{"compound": "CuPdV2", "space_group": "P4/mmm", "system": "using the V2NiCu cell parameters", "method": "LDA", "D(E) averaged from about 0.2 eV below to about 0.2 eV above E_F [states/eV per atom]": 0.934, "mean carrier speed at the Fermi energy [10⁵ m/s]": 3.795}
{"compound": "Mg3BN3", "space_group": "P4/mmm", "system": "uniaxial [110] strain of -2.4%", "method": "r2SCAN", "lowest zone-center optical phonon frequency (negative if imaginary) [cm-1]": 146.2, "Tr(κ_L)/3 at 300 K [W/(m·K)]": 17.25, "lattice thermal conductivity perpendicular to the c axis at 300 K [W/(m·K)]": 19.45, "κ_L,c(300 K) [W/(m·K)]": 12.87, "isotopically pure lattice thermal conductivity κ_pure at 300 K, averaged over x, y and z [W/(m·K)]": 17.74}
{"compound": "Ca3NbN3", "space_group": "Cmcm", "method": "PBEsol", "remark": "doubtful", "ε_s": 21.4}
{"compound": "Ga3AlP3N", "space_group": "Pmm2", "method": "MACE-MPA-0 (machine-learned potential)", "V/N [Å³ per atom]": 17.9}
{"compound": "Mg4SrS2O3", "space_group": "Cm", "method": "PBEsol", "bulk modulus [GPa]": 71}
{"compound": "VNi2", "space_group": "Immm", "system": "on the lattice of MoNi2", "method": "r2SCAN+rVV10", "D(E) averaged from about 0.2 eV below to about 0.2 eV above E_F [states/eV per atom]": 0.924, "mean carrier speed at the Fermi energy [10⁵ m/s]": 3.274, "isotropically averaged Drude plasma energy [eV]": 5.075, "orientationally averaged ρλ figure of merit [10⁻¹⁶ Ω m²]": 7.005}
{"compound": "AlGa3N2P2", "space_group": "P3m1", "method": "PBEsol", "unit-cell parameter a [Å]": 3.501, "lattice parameter c [Å]": 11.66, "D_calc [g/cm3]": 4.375, "average nearest-neighbour interatomic distance [Å]": 2.049, "minimum first-shell distance around P [Å]": 2.256, "longest center-to-vertex distance in the P coordination polyhedron [Å]": 2.351}
{"compound": "YLaSbSe", "space_group": "P2/m", "method": "HSE06", "D(E) averaged from about 0.4 eV below to about 0.4 eV above E_F [states/eV per atom]": 0.360, "Voigt–Reuss–Hill shear modulus [GPa]": 38.12, "Young's modulus (Voigt–Reuss–Hill average) [GPa]": 96.05, "highest zone-center phonon frequency of the computed cell [cm-1]": 182.7, "excess enthalpy over a mechanical mixture of R-3m La2SbSe and R-3m Y2SbSe [meV atom⁻¹]": 36.35, "Poisson's ratio (Voigt–Reuss–Hill average)": 0.260}
{"compound": "AlInBeTeSe3", "space_group": "P1", "method": "r2SCAN+D3(BJ)-ATM", "calculated direct gap E_g,dir [eV]": 1.747}
{"compound": "RhScMg", "space_group": "P-62m", "method": "PBEsol", "D(E) averaged from about 0.2 eV below to about 0.2 eV above E_F [states/eV per atom]": 0.628}
{"compound": "NiInSn", "space_group": "Ima2", "method": "r2SCAN+rVV10", "V/N [Å³ per atom]": 18.2}
{"compound": "CdTi2", "space_group": "P6_3/mmc", "method": "LDA", "net spin moment [μB/atom]": 0.00}
{"compound": "Mg4Cd2S5Se", "space_group": "R3m", "method": "r2SCAN", "lowest zone-center optical phonon frequency (negative if imaginary) [cm-1]": 29.41}
{"compound": "AuSbF6", "space_group": "R-3", "method": "HISS", "remark": "doubtful", "reciprocal of the direction-averaged inverse hole effective mass [m0]": 3.586}
{"compound": "Au2Tl2Se3S", "space_group": "Amm2", "method": "HISS", "remark": "doubtful", "calculated direct gap E_g,dir [eV]": 1.517}
{"compound": "CsHF", "space_group": "C2/m", "system": "uniaxial [100] strain of -0.75%", "method": "PET-OMAD-S (machine-learned potential)", "E_strain [meV atom⁻¹]": 0.150, "uniaxial stress (tension positive) [GPa]": -0.296}